the reaction SiHF2* → SiHF* + F* on Si-terminated C54-TiSi2(111) / rev-vdW-DF2 (remark: not checked against measurements) / reaction energy E_rxn, non-interacting separate adsorbates: 0.19 eV
reaction Ti(N(CH3)2)2CpN* → Ti(N(CH3)2)CpN* + N(CH3)2* on N/Ti-terminated TiN(100) / rev-vdW-DF2 (remark: this method puts whole depositions too far uphill) / reaction energy E_rxn, non-interacting separate adsorbates: -0.53 eV
methyl-functionalized amorphous SiO2 (model of SiOCH) with 2.8 Si-CH3/nm² and 1.4 OH/nm², reaction O-H* + Mo(NMe2)4 → O-Mo(NMe2)3* + HNMe2 (Mo(NMe2)4 = tetrakis(dimethylamido)molybdenum), 1.45 nm² cell / optB88-vdW//r2SCAN+rVV10 (remark: not checked against measurements; its electronic state is in doubt; one patch of a glass that a learned potential made; the slab may have a lower form) / adsorbed-product state energy with respect to the isolated reactants: -1.49 eV / byproduct desorption energy, E_des: 0.59 eV
reaction Rh(MeCp)(chd)* + O* → Rh(cyclo[CH2CHCHCHCHCH])(MeCp)* + OH* on Rh(111), chd: 1,3-cyclohexadiene / optB88-vdW//rev-vdW-DF2 (remark: this method puts whole depositions too far uphill) / reaction energy E_rxn, non-interacting separate adsorbates: -1.99 eV
amorphous Si2N2O with 1.7 NH2, 3.4 OH and 3.4 NH per nm², reaction Ru(tmm)(CO)3 → Ru(tmm)(CO)2* + CO (Ru(tmm)(CO)3 = tricarbonyl(trimethylenemethane)ruthenium) at a full inhibitor layer of (dimethylamino)trimethylsilane (bound by SiMe3(NMe2) + H* → SiC3H9* + C2H7N; 2.5 per nm²), 1.18 nm² cell / rev-vdW-DF2//r2SCAN+rVV10 (remark: not checked against measurements; a spectator ligand has slipped on or left its metal; its edge-sharing tetrahedra may be unusually reactive; one patch of a glass that a learned potential made; the slab has a lower form) / adsorbed-product state energy with respect to the isolated reactants: 2.29 eV / ΔE, separated reactants → separated products: 2.41 eV
bare Cu(111) surface, reaction Hf(NEtMe)4 → C12H31HfN4* + H* (by C-H scission; Hf(NEtMe)4 = tetrakis(ethylmethylamido)hafnium) at a full inhibitor layer of butanethiol (bound by BuSH → C4H9S* + ½ H2; 6.1 per nm²), less one molecule per cell,, 1.48 nm² cell / rev-vdW-DF2//r2SCAN+rVV10 (remark: not checked against measurements; a surface atom is drawn up, over an unknown barrier) / adsorbed-product state energy with respect to the isolated reactants: 1.54 eV
bare Ru(0001) surface, reaction [C6H15O3Si]* + Hf(OtBu)4 → OtBu* + [C6H15O3Si]Hf(OtBu)3* (Hf(OtBu)4 = tetrakis(tert-butoxo)hafnium) at a full inhibitor layer of trimethoxy(propyl)silane (bound by Si(nPr)(OMe)3 → SiC6H15O3* + ½ H2; 1.9 per nm²), less one molecule per cell,, 1.57 nm² cell / rev-vdW-DF2//r2SCAN+rVV10 (remark: not checked against measurements; other bonds change too) / adsorbed-product state energy with respect to the isolated reactants: -1.50 eV
bare Mo(110) surface, etch step CH3Cl(g) → CH3 (on 3 Mo) + Cl (on 3 Mo) (CH3Cl breaking its C-Cl bond), 1.12 nm² cell / rev-vdW-DF2//r2SCAN+rVV10 (remark: not checked against measurements) / E(product) − E(separated reactants): -3.26 eV